{"formula": "Sn2InS4 (20-1)", "sg": "No. 12", "xc": "r2SCAN+rVV10", "surface energy per unit area [J/m^2]": 0.1}
{"formula": "Cr3Ta2Si (10-12)", "sg": "No. 194", "case": "non-spin-polarized", "xc": "r2SCAN", "surface energy per unit area [J/m^2]": 3.5}
{"formula": "Be2MgN2 (0001)", "sg": "No. 164", "xc": "r2SCAN", "surface energy per unit area [J/m^2]": 1.5}
{"formula": "CsTmS2", "sg": "R-3m", "case": "(0001) surface", "xc": "r2SCAN+rVV10", "surface energy per unit area [J/m^2]": 0.6}
{"formula": "CdNi6Y12 (211)", "sg": "No. 204", "xc": "r2SCAN", "surface energy per unit area [J/m^2]": 1.2}
{"formula": "Zr4ScTe8 (110)", "sg": "No. 12", "xc": "r2SCAN", "surface energy per unit area [J/m^2]": 0.3}
{"formula": "Au5Mn (001)", "sg": "No. 59", "xc": "r2SCAN", "surface energy per unit area [J/m^2]": 1.1}
{"formula": "TiPr2O5 (010)", "sg": "No. 62", "xc": "r2SCAN", "surface energy per unit area [J/m^2]": 1.0}
{"formula": "GaCd2CuS4 (001)", "sg": "No. 8", "xc": "r2SCAN", "surface energy per unit area [J/m^2]": 0.4}
{"formula": "In4PbBi3", "sg": "I4/mcm", "case": "(100) surface", "xc": "r2SCAN+rVV10", "surface energy per unit area [J/m^2]": 0.5}
{"formula": "Ru3Os", "sg": "P63/mmc", "case": "(10-10) surface", "xc": "r2SCAN", "surface energy per unit area [J/m^2]": 3.2}
{"formula": "In2NbTi3C2 (01-11)", "sg": "No. 156", "xc": "r2SCAN", "surface energy per unit area [J/m^2]": 2.0}
{"formula": "FeLaGe3 (111)", "sg": "No. 107", "xc": "r2SCAN", "surface energy per unit area [J/m^2]": 1.1}
{"formula": "Ti5As3 (011)", "sg": "No. 62", "xc": "r2SCAN", "surface energy per unit area [J/m^2]": 1.3}
{"formula": "Fe12Gd2P7 (21-3)", "sg": "No. 6", "xc": "r2SCAN", "surface energy per unit area [J/m^2]": 1.4}
{"formula": "L21 InHfAu2 (331)", "xc": "r2SCAN", "surface energy per unit area [J/m^2]": 1.1}
{"formula": "InSc2C MAX phase (10-10)", "xc": "r2SCAN", "surface energy per unit area [J/m^2]": 1.2}
{"formula": "InMg8 (110)", "sg": "No. 139", "xc": "r2SCAN", "surface energy per unit area [J/m^2]": 0.8}
{"formula": "HgSn3SbAs", "sg": "P21/m", "case": "(210) surface", "xc": "r2SCAN+rVV10", "surface energy per unit area [J/m^2]": 0.5}
{"formula": "ordered GeTe0.5S0.5 (100)", "sg": "No. 11", "xc": "r2SCAN", "surface energy per unit area [J/m^2]": 0.0}
{"formula": "Ga3Ta5 (321)", "sg": "No. 140", "xc": "r2SCAN", "surface energy per unit area [J/m^2]": 2.5}
{"formula": "ErNiSn4", "sg": "Cmmm", "case": "(130) surface, no spin", "xc": "r2SCAN", "surface energy per unit area [J/m^2]": 0.7}
{"formula": "ordered Mg0.5Zn0.5O (110)", "sg": "No. 122", "xc": "r2SCAN", "surface energy per unit area [J/m^2]": 1.3}
{"formula": "Sr4CaO5", "sg": "C2/m", "case": "(31-2) surface", "xc": "r2SCAN", "surface energy per unit area [J/m^2]": 0.6}
{"formula": "In3CuP2Te2 (001)", "sg": "No. 115", "xc": "r2SCAN+rVV10", "remark": "may be polar", "surface energy per unit area [J/m^2]": 1.0}
{"formula": "Y2O2Te (103)", "sg": "No. 139", "xc": "r2SCAN", "surface energy per unit area [J/m^2]": 0.8}
{"formula": "SrNi2P4", "sg": "Fddd", "case": "(113) surface, no spin", "xc": "r2SCAN", "surface energy per unit area [J/m^2]": 0.9}
{"formula": "Al2BeS4 (110)", "sg": "No. 121", "xc": "r2SCAN", "remark": "may be polar", "surface energy per unit area [J/m^2]": 1.2}
{"formula": "KScS2O8 (11-2)", "sg": "No. 12", "xc": "r2SCAN+rVV10", "surface energy per unit area [J/m^2]": 0.5}
{"formula": "ZnTeO4 (010)", "sg": "No. 14", "xc": "r2SCAN+rVV10", "surface energy per unit area [J/m^2]": 1.3}
{"formula": "Cu3In", "sg": "P63/mmc", "case": "(11-20) surface", "xc": "r2SCAN", "surface energy per unit area [J/m^2]": 1.2}
{"formula": "AgFe3 (110)", "sg": "No. 221", "xc": "r2SCAN", "surface energy per unit area [J/m^2]": 1.8}